formula, system, functional, remark, stable charge q between the valence and conduction band edges of a-In3GaZn2O8 [e]
O vacancy near the amorphous HfO2/amorphous In3GaZn2O8 interface, "site in the amorphous In3GaZn2O8 film, 1.6 Å off interface 2, bonds to 1 hafnium, 2 indium and 1 zinc", DFT (r2SCAN), one site in one model; shallow levels aren't counted; includes a wider rearrangement of the stack; a lower structure may be missing, 2
an O vacancy near the interface of amorphous Al2O3 on amorphous In3GaZn2O8, "6.7 Å into the amorphous In3GaZn2O8 from interface 2, at a site bonded to 4 In", HISS, one site in one model; shallow levels aren't counted; the defect moves or rebonds away from this site; a lower structure may be missing, 2